compound; symmetry; case; theory; remark; result
gas-phase dissociation HfCpF → HfF + Cp; -; -; PBE0-D3(BJ)//ωB97X-D3(BJ); not checked against measurements; ΔE_diss(0 K) 4.34 eV
Ce-doped tetragonal ZrO2 (P42/nmc) with 6.25% of the cation sites substituted; -; εxx = εyy = +2% referred to the polar phase's (111) plane, this phase's own lowest-energy orientation, one SQS realization, Zr30Ce2O64; PBEsol; "the same calculation in r2SCAN+rVV10 missed its lab check; the tetragonal cell is distorted, and is tetragonal only on average"; energy difference from the polar Pca2_1 film, E − E_film(Pca2_1) 7.7 meV per formula unit
reaction Mo((CH3)3CN)2Cl2* + Zn(C2H5)* → Mo((CH3)3CN)2Cl* + Zn(C2H5)Cl* on Mo(110); -; -; RPBE//rev-vdW-DF2; "the barrier may be far too high, as the path may not begin at the reactant's lowest pose; only an estimate, as no saddle converged; a reactant or product has no intact minimum"; activation energy relative to the separately adsorbed reactants 1.28 eV
rutile SnO2; P4_2/mnm; Pd_Sn center; r²SCAN; the spin is unsure; "N_unpaired (q = +1) 1; N_unpaired (q = 0) 0.0; local magnetic moment on the Pd atom in charge state +1, within its PAW sphere 0.27 Bohr magnetons"